Calculated properties

PET-OMat-S (machine-learned potential) run on MoNbV2O8 (Cmmm, #65), biaxially strained by -2% in the (100) plane (remark: doubtful: it relaxed to a cell whose proportions differ from the given one's by over 8%) finished: volume = 11.1 Å³ per atom
r2SCAN meta-GGA run on ordered In0.75Al0.25P (P-43m, #215), biaxially strained by +1.2% in the (001) plane finished: static dielectric constant κ = 11.9
DFT (PBE) run on TaMoSTe3 (P3m1) finished: near-Fermi-level density of states (DOS, window half-width ≈ 0.2 eV) = 0.610 states/eV per atom
SevenNet-0 (machine-learned potential) run on ordered InP0.75Sb0.25 (Amm2, #38) finished: formation energy from the elements = -0.15 eV atom⁻¹